At the GGA-PBE level, monoclinic InP6Sc3Y2 (No. 8) shows a heat of formation of -1.2 eV per atom.
According to r²SCAN, baddeleyite-type O2Ti (No. 14) (remark: doubtful: it includes the strain energy of another functional's geometry) has a heat of formation of -3.3 eV per atom. In experiments on O2Ti (O2Ti type), the formation enthalpy is -945 kJ/mol, or -3.26 eV/atom.
According to SevenNet-l3i5 (machine-learned potential), AlGe2TaO6 (P4/mmm) has a heat of formation of -1.9 eV per atom.
According to r²SCAN, Mg4GeSiO8 (P3m1) has a heat of formation of -2.8 eV per atom.
According to MACE-MPA-0 (machine-learned potential), orthorhombic BCoFe (No. 69) has a heat of formation of -0.3 eV per atom.
According to PET-OMAD-S (machine-learned potential), cubic Hg3La (No. 221) has a heat of formation of -0.4 eV per atom.
According to GGA-PBEsol, tetragonal H4NiPtTl4 (No. 123) has a heat of formation of 0.2 eV per atom.
At the r2SCAN+SOC level, rhombohedral Ga3N5Sb2 (No. 160) (remark: doubtful: it includes the strain energy of another functional's geometry) shows a heat of formation of 0.0 eV per atom.
At the GGA-PBEsol level, tetragonal Co5NbTa2Ti2 (No. 123) shows a heat of formation of -0.2 eV per atom.
At the SCAN level, hexagonal AgNPb (No. 186) (remark: doubtful: it includes the strain energy of another functional's geometry) shows a heat of formation of 0.7 eV per atom.
According to MACE-MPA-0 (machine-learned potential), Bi2Te (P4/nmm) (remark: doubtful: it includes the strain energy of another functional's geometry) has a heat of formation of 0.1 eV per atom.
According to MACE-MPA-0 (machine-learned potential), hexagonal BaBe3O4 (No. 190) has a heat of formation of -2.8 eV per atom.
According to optB86b-vdW, trigonal HfN3TiW (No. 156) (remark: doubtful: it includes the strain energy of another functional's geometry) has a heat of formation of -1.3 eV per atom.
At the TPSS level, tetragonal ordered Sc0.6Al0.4N (No. 139) (remark: doubtful: it includes the strain energy of another functional's geometry) shows a heat of formation of -1.6 eV per atom.
At the SCAN level, orthorhombic Nb3O8Ti (No. 71) (remark: doubtful: it includes the strain energy of another functional's geometry) shows a heat of formation of -3.0 eV per atom.
At the DFT-LDA level, monoclinic GeO7Sc2Si (No. 12) (C2/m chemical order, 0% hetero-pairs) (remark: doubtful: it includes the strain energy of another functional's geometry) shows a heat of formation of -3.2 eV per atom.
At the GGA-PBE level, orthorhombic LuRbSeTe (No. 25) shows a heat of formation of -1.3 eV per atom.
According to SevenNet-0 (machine-learned potential), hexagonal AgGa3 (No. 194) has a heat of formation of 0.0 eV per atom.
According to AM05, hexagonal LaPPb (No. 187) has a heat of formation of -0.5 eV per atom.
At the GGA-PBE level, HfV3Si3Ge (Pm) shows a heat of formation of -0.4 eV per atom.
At the GGA-PBE level, hexagonal Co12Dy2P7 (No. 174) shows a heat of formation of -0.8 eV per atom.
According to r²SCAN, cubic O6S2Sn (No. 205) has a heat of formation of -1.4 eV per atom.
According to GGA-PBE, Ag2PdPbO4 (I-4m2) has a heat of formation of -0.4 eV per atom.
At the PBE+D3(BJ) level, trigonal S3SeTaW (No. 156) shows a heat of formation of -0.9 eV per atom.
According to PET-OMAD-S (machine-learned potential), trigonal C2GePb3 (No. 156) has a heat of formation of 1.2 eV per atom.
According to r2SCAN+D3(BJ), orthorhombic O3Sn2Zn (No. 35) has a heat of formation of -1.3 eV per atom.
According to r²SCAN, C2SiTi3 MAX phase has a heat of formation of -1.0 eV per atom.
According to PET-OMat-S (machine-learned potential), orthorhombic NiPdSi2 (No. 25) (remark: doubtful) has a heat of formation of -0.4 eV per atom.
According to PET-OMat-S (machine-learned potential), rhombohedral ordered Sn0.2Si0.8C (No. 160) has a heat of formation of 0.1 eV per atom.
At the optB86b-vdW level, SiPb (P63/mmc) shows a heat of formation of 0.6 eV per atom.
According to SCAN, hexagonal Cl2P2TaY (No. 187) (remark: doubtful: it includes the strain energy of another functional's geometry) has a heat of formation of -0.4 eV per atom.
At the PET-OMAD-S (machine-learned potential) level, tetragonal Cl6PRbSn2 (No. 123) shows a heat of formation of -0.6 eV per atom.